Calculated properties

Compound & System & Theory & Remark & Result \\
\hline
amorphous InGaZnO4 quenched at 270 K/ps & Zn atom (bonded to 5 O at 2.02 to 2.21 Å), quenched, defect-free, sample ID 3 & LAK on r2SCAN geometries & such values missed their lab check; a learned potential made the glass & ⁶⁷Zn quadrupolar coupling constant C_Q 18.8 MHz \\
amorphous In-Zn mixed oxide with a molar In-to-Zn ratio of 1:5 & Zn atom (bonded to 4 O; 3.88 Å from the defect) at an O vacancy (charge 0; the missing O was bonded to 1 In and 3 Zn; nearest metals Zn at 1.6 Å, Zn at 1.7 Å, In at 2.2 Å, Zn at 2.6 Å and Zn at 3.1 Å) & LAK on r2SCAN geometries & such values missed their lab check; a learned potential made the glass; the sign means little, as η is near 1 & ⁶⁷Zn quadrupolar coupling constant C_Q 15.6 MHz \\
amorphous In-Ga-Zn-O (In:Ga:Zn = 1:3:2) & Zn atom (bonded to 4 O; 3.35 Å from the defect) at an O vacancy (charge +2; the missing O was bonded to 1 In and 2 Ga; nearest metals Ga at 2.2 Å, In at 2.6 Å, Ga at 3.0 Å, Zn at 3.4 Å and In at 3.5 Å) & LAK on r2SCAN geometries & such values missed their lab check; a learned potential made the glass; includes a lasting rearrangement of the glass & ⁶⁷Zn quadrupolar coupling constant C_Q 19.5 MHz \\
amorphous In-Ga-Zn-O (In:Ga:Zn = 4:1:1) & Zn atom (neighbours O at 1.91, 1.91 and 2.06 Å; H at 1.64 Å; nearest metal Ga at 3.01 Å; 1.64 Å from the defect) at an O vacancy holding one H (charge -1; as H on metal; the missing O was bonded to 3 In and 1 Zn; nearest metals Ga at 1.7 Å, In at 1.7 Å, In at 2.5 Å, In at 2.9 Å and Zn at 3.2 Å) & HSE06 on r2SCAN geometries & such values missed their lab check; a learned potential made the glass; metals trap two of the electrons, and in HSE06 such forms are almost never as stable as charge +1; the sign means little, as η is near 1 & ⁶⁷Zn quadrupolar coupling constant C_Q -19.0 MHz; asymmetry parameter η of the electric field gradient tensor 0.94 \\
amorphous In-Ga-Zn-O (In:Ga:Zn = 1:1:2) & Zn atom (bonded to 3 O and 1 H; to 4 O without the defect; 1.84 Å from the defect) at an O vacancy holding two H (charge 0; as two H on metals; the missing O was bonded to 2 In and 2 Zn; nearest metals Zn at 2.1 Å, Zn at 2.2 Å, In at 2.2 Å, In at 2.5 Å and Zn at 3.5 Å) & HSE06 on r2SCAN geometries & such values missed their lab check; a learned potential made the glass & ⁶⁷Zn quadrupolar coupling constant C_Q 35.9 MHz \\
amorphous In-Ga-Zn-O (In:Ga:Zn = 5:1:6) & Zn atom (bonded to 4 O; 2.51 Å from the defect) at interstitial H (charge +1; as a hydroxyl; nearest metals Zn at 2.5 Å, In at 2.6 Å, In at 2.7 Å, In at 3.1 Å and Ga at 3.2 Å) & LAK on r2SCAN geometries & such values missed their lab check; a learned potential made the glass & ⁶⁷Zn quadrupolar coupling constant C_Q 27.1 MHz \\
amorphous In-Ga-Zn-O (In:Ga:Zn = 1:1:4) & Zn atom (bonded to 4 O; 3.95 Å from the defect) at an O vacancy holding one H (charge +1; as H on metal; the missing O was bonded to 1 In, 1 Ga and 1 Zn; nearest metals In at 1.8 Å, Zn at 2.5 Å, Ga at 2.6 Å, In at 3.2 Å and Zn at 3.4 Å) & HSE06 on r2SCAN geometries & such values missed their lab check; a learned potential made the glass & ⁶⁷Zn quadrupolar coupling constant C_Q 11.7 MHz \\
amorphous In-Ga-Zn-O (In:Ga:Zn = 2:1:1) & Zn atom (bonded to 4 O; 3.44 Å from the defect) at an O vacancy holding one H (charge +1; as H on metal; the missing O was bonded to 1 In, 1 Ga and 2 Zn; nearest metals In at 1.9 Å, Zn at 2.0 Å, Zn at 2.1 Å, Ga at 2.2 Å and Ga at 3.6 Å) & LAK on r2SCAN geometries & such values missed their lab check; a learned potential made the glass & ⁶⁷Zn quadrupolar coupling constant C_Q 15.9 MHz \\
amorphous In-Ga-Zn-O (In:Ga:Zn = 1:3:6) & Zn atom (bonded to 4 O; 3.70 Å from the defect) at an O vacancy (charge +2; the missing O was bonded to 1 Ga and 2 Zn; nearest metals Zn at 1.9 Å, Ga at 2.4 Å, Zn at 2.5 Å, Ga at 2.8 Å and Zn at 3.6 Å) & HSE06 on r2SCAN geometries & such values missed their lab check; a learned potential made the glass & ⁶⁷Zn quadrupolar coupling constant C_Q 33.0 MHz \\
amorphous In-Ga-Zn-O (In:Ga:Zn = 2:2:1) & Zn atom (bonded to 4 O at 1.91 to 2.06 Å), quenched, defect-free, sample ID 5 & LAK on r2SCAN geometries & such values missed their lab check; a learned potential made the glass & ⁶⁷Zn quadrupolar coupling constant C_Q 15.2 MHz \\
amorphous Ga-Zn mixed oxide with a molar Ga-to-Zn ratio of 1:5 & Zn atom (bonded to 4 O; 2.61 Å from the defect) at interstitial H (charge +1; as a hydroxyl; nearest metals Zn at 2.4 Å, Zn at 2.6 Å, Zn at 2.6 Å, Zn at 2.6 Å and Zn at 2.7 Å) & HSE06 on r2SCAN geometries & such values missed their lab check; a learned potential made the glass & ⁶⁷Zn quadrupolar coupling constant C_Q 21.3 MHz \\
amorphous In-Zn mixed oxide with a molar In-to-Zn ratio of 1:3 & Zn atom (bonded to 4 O; 3.04 Å from the defect) at an O vacancy (charge 0; the missing O was bonded to 1 In and 3 Zn; nearest metals Zn at 1.7 Å, In at 1.9 Å, Zn at 1.9 Å, Zn at 2.2 Å and Zn at 3.0 Å) & r2SCAN & such values missed their lab check; a learned potential made the glass; it may ionize in a larger cell; the sign means little, as η is near 1 & ⁶⁷Zn quadrupolar coupling constant C_Q -17.7 MHz; asymmetry parameter η of the electric field gradient tensor 0.95 \\
amorphous In-Ga-Zn-O (In:Ga:Zn = 1:2:1) & Zn atom (bonded to 5 O at 1.97 to 2.33 Å), quenched, defect-free, sample ID 3 & r2SCAN & such values missed their lab check; a learned potential made the glass & ⁶⁷Zn quadrupolar coupling constant C_Q 23.1 MHz; asymmetry parameter η of the electric field gradient tensor 0.56 \\
amorphous In-Ga-Zn-O (In:Ga:Zn = 2:1:3) & Zn atom (bonded to 5 O; to 6 O without the defect; 2.62 Å from the defect) at an O vacancy (charge 0; the missing O was bonded to 1 In, 1 Ga and 2 Zn; nearest metals Ga at 1.7 Å, In at 1.9 Å, Zn at 2.0 Å, Zn at 2.6 Å and Ga at 2.8 Å) & HSE06 on r2SCAN geometries & such values missed their lab check; a learned potential made the glass; it may ionize in a larger cell & ⁶⁷Zn quadrupolar coupling constant C_Q 20.3 MHz \\
amorphous In-Ga-Zn-O (In:Ga:Zn = 3:1:2) & Zn atom (bonded to 4 O; 3.32 Å from the defect) at interstitial H (charge -1; as a hydroxyl; nearest metals Zn at 2.5 Å, Ga at 2.9 Å, In at 2.9 Å, Ga at 2.9 Å and In at 3.0 Å) & HSE06 on r2SCAN geometries & such values missed their lab check; a learned potential made the glass; it may ionize in a larger cell; metals trap two of the electrons, and in HSE06 such forms are almost never as stable as charge +1 & ⁶⁷Zn quadrupolar coupling constant C_Q 32.7 MHz \\
amorphous Ga-Zn mixed oxide with a molar Ga-to-Zn ratio of 1:1 & Zn atom (bonded to 4 O at 1.95 to 2.08 Å) (the higher in coupling of 2 such), quenched, defect-free, sample ID 2 & HSE06 on r2SCAN geometries & such values missed their lab check; a learned potential made the glass & ⁶⁷Zn quadrupolar coupling constant C_Q 31.1 MHz \\
amorphous In-Zn mixed oxide with a molar In-to-Zn ratio of 5:1 & Zn atom (bonded to 4 O; 3.55 Å from the defect) at an O vacancy holding one H (charge +1; as H on metal; the missing O was bonded to 4 In and 1 Zn; nearest metals Zn at 1.9 Å, In at 2.4 Å, In at 2.6 Å, In at 2.8 Å and In at 2.8 Å) & HSE06 on r2SCAN geometries & such values missed their lab check; a learned potential made the glass & ⁶⁷Zn quadrupolar coupling constant C_Q 18.1 MHz \\
amorphous In-Ga-Zn-O (In:Ga:Zn = 5:1:3) & Zn atom (bonded to 4 O at 1.92 to 2.18 Å), quenched, defect-free, sample ID 2 & r2SCAN & such values missed their lab check; a learned potential made the glass & ⁶⁷Zn quadrupolar coupling constant C_Q 33.3 MHz; asymmetry parameter η of the electric field gradient tensor 0.26 \\
amorphous In-Zn mixed oxide with a molar In-to-Zn ratio of 1:1 & Zn atom (bonded to 5 O; 3.74 Å from the defect) at an O vacancy (charge 0; the missing O was bonded to 3 In and 1 Zn; nearest metals Zn at 1.8 Å, In at 2.0 Å, In at 2.5 Å, In at 2.7 Å and Zn at 2.8 Å) & LAK on r2SCAN geometries & such values missed their lab check; a learned potential made the glass & ⁶⁷Zn quadrupolar coupling constant C_Q 18.3 MHz \\
amorphous In-Ga-Zn-O (In:Ga:Zn = 4:2:3) & Zn atom (bonded to 4 O; 2.50 Å from the defect) at interstitial H (charge +1; as a hydroxyl; nearest metals Zn at 2.4 Å, In at 2.5 Å, Zn at 2.5 Å, In at 2.6 Å and In at 2.6 Å) & r2SCAN & such values missed their lab check; a learned potential made the glass & ⁶⁷Zn quadrupolar coupling constant C_Q 16.5 MHz; asymmetry parameter η of the electric field gradient tensor 0.26 \\
amorphous In-Ga-Zn oxide (In:Ga:Zn = 3:1:1) & Zn atom (neighbours O at 1.97, 2.03, 2.07 and 2.19 Å; H at 1.86 Å; nearest metal Zn at 2.96 Å; 1.79 Å from the defect) at an O vacancy holding one H (charge +1; as H on metal; the missing O was bonded to 2 In and 2 Zn; nearest metals Zn at 1.8 Å, In at 2.2 Å, Zn at 2.6 Å, In at 3.1 Å and Ga at 3.1 Å) & r2SCAN & such values missed their lab check; a learned potential made the glass & ⁶⁷Zn quadrupolar coupling constant C_Q 16.8 MHz; asymmetry parameter η of the electric field gradient tensor 0.68 \\
amorphous Ga-Zn oxide (Ga:Zn = 5:1) & Zn atom (bonded to 5 O; 3.93 Å from the defect) at interstitial H (charge -1; as H on metal; nearest metals Ga at 1.6 Å, Ga at 2.4 Å, Ga at 2.9 Å, Ga at 3.0 Å and Zn at 3.1 Å) & LAK on r2SCAN geometries & such values missed their lab check; a learned potential made the glass; usually not the lowest form at this charge & ⁶⁷Zn quadrupolar coupling constant C_Q 9.6 MHz \\
amorphous Ga-Zn mixed oxide with a molar Ga-to-Zn ratio of 2:1 & Zn atom (bonded to 5 O; 3.71 Å from the defect) at an O vacancy holding one H (charge +1; as H on metal; the missing O was bonded to 2 Ga and 1 Zn; nearest metals Ga at 1.8 Å, Zn at 2.2 Å, Ga at 2.8 Å, Ga at 3.1 Å and Ga at 3.3 Å) & r2SCAN & such values missed their lab check; a learned potential made the glass & ⁶⁷Zn quadrupolar coupling constant C_Q 22.1 MHz; asymmetry parameter η of the electric field gradient tensor 0.46 \\